1. As$_{4}$Cd$_{2}$GeSi [I-4], conduction electrons: HSE06 with spin–orbit coupling maximum power factor divided by relaxation time at 300 K 3.6 ×10¹⁰ W/(m K² s), maximum power factor divided by relaxation time at 600 K 13 ×10¹⁰ W/(m K² s), maximum power factor divided by relaxation time at 900 K 27 ×10¹⁰ W/(m K² s)